Calculated properties

Task: estimate the r²SCAN result for a Pt_Mo center in MoP (P3m1, trigonal) (1 in 18).
Answer: lattice parameter along the a axis 3.240 Å, unit cell dimension c 3.190 Å, average nearest-neighbor distance at the 6-coordinate dopant site 2.505 Å and relative change in volume per atom 0.569 %

Task: estimate the HSEsol result for a (110)-oriented TiAgZnIn surface (P4mm, tetragonal) (4.2 Å film).
Answer: computed band gap Eg 0.00 eV

Q: What does AM05 give for a (110)-oriented L21 MnPd2In surface (6.7 Å film)?
A: The workfunction is 4.22 eV.

Task: estimate the GGA-PBEsol result for a V_Pt^{×} center (site 1 of 3) in Ca2Pt4Zn3Ga (P-4m2, tetragonal) (30-atom cell, from the pure elements).
Answer: formation energy 1.62 eV

Q: What does r²SCAN give for a neutral K vacancy in K2HfPoO6 (Fm-3m) (30-atom cell)?
A: The mean outward relaxation of the nearest neighbours around the defect is 0.040 Å and the largest atomic shift in the host crystal is 0.062 Å.

Q: What does r²SCAN give for a (100)-oriented BaMgAl2Si surface (Imm2, orthorhombic) (9.0 Å film)?
A: The DOS near EF (about ±0.2 eV) is 0.301 states/eV per atom.

Task: estimate the r²SCAN result for a Ge_Ga center (4-fold site) in CaCoGa4 (Cmcm, orthorhombic) (12.5% Ge).
Answer: lattice parameter along the a axis 4.062 Å, unit cell dimension b 15.59 Å, unit cell dimension c 6.460 Å, average nearest-neighbor distance at the 4-coordinate dopant site 2.430 Å and relative change in volume per atom -0.353 %

Q: What does HSE give for In3GaAl2As2P4 (Cm, monoclinic)?
A: The volume per atom is 23.7 Å3/atom.